Calculated properties

| Crystal | System | Method | Remark | Mean polar angle of the tail axes w.r.t. the surface normal [°] |
|---|---|---|---|---|
| clean MgO(100) surface | ordered monolayer of C6H6O (R-OH → RO* + H*, R = phenyl, H* on a surface anion), packing density 4.55 molecules/nm², 2 per supercell | rev-vdW-DF2 | this kind of calculation missed its lab check; such tilts were far too large; protons moved, so the layer isn't quite the equation's product | 28 |
| clean alpha-Al₂O₃ (1-102) | ordered monolayer of the amine C6H7N (R-NH2 → RNH2*, R = phenyl), packing density 4.11 molecules/nm², 2 per supercell | rev-vdW-DF2 | this kind of calculation missed its lab check; such tilts were far too large | 37 |